Task: estimate the HSE06-D3//r²SCAN+rVV10 result for HBr adsorbed on amorphous Al2O3 with 7.2 F per nm² (coverage 0.90 per nm², intact) (remark: not checked against measurements; one small patch, and a learned potential made the glass; the surface is metastable, as it has a lower form; a bond of the surface opens).
Answer: adsorption energy (negative if bound) -0.66 eV

Task: estimate the RPA+rSE@PBEsol//r²SCAN+rVV10 result for SiCl4 adsorbed on α-quartz SiO2(0001) with 9.7 geminal silanols per nm² (coverage 0.70 per nm², intact) (remark: not checked against measurements).
Answer: adsorption energy (negative if bound) -0.33 eV

Task: estimate the ωB97M-V//r²SCAN+rVV10 result for SiH2(NHtBu)2 adsorbed on Si(111), with one H on each top Si atom (adsorbed without dissociation, 0.65/nm²) (remark: not checked against measurements).
Answer: adsorption energy (negative if bound) -0.60 eV

Task: estimate the r²SCAN+rVV10 result for clean monoclinic HfO₂(-111) substrate after ZrCl₄ adsorption (adsorbed without dissociation, 0.76/nm²) (remark: not checked against measurements; partly dissociated, with a bond stretched by over 18%).
Answer: adsorption energy (negative if bound) -3.50 eV